Simulation summary

According to optB88-vdW, a free-standing 2D crystal of GaIn3TeSe3 (Cm) (2 monolayers) (remark: doubtful) has an electron affinity of 4.87 eV.
According to GGA-PBEsol, a (001) film of NiSi (about 8 Å thick, with Ge for the outermost Si) has a work function of 4.58 eV.
At the GGA-PBE level, the (11-20) surface of MgZnO2 (R-3m) (4.5 Å film) shows a theoretical band gap of 0.28 eV. Experiment gives Mg0.5Zn0.5O (alloy) a band gap of 4.5 eV (film, metastable solid solution).
At the PET-OMAD-S (machine-learned potential) level, the (11-20) facet of NaBiF4 (sodium bismuth tetrafluoride) (R-3m) (8.0 Å thin film) shows a surface energy of 0.28 J/m2.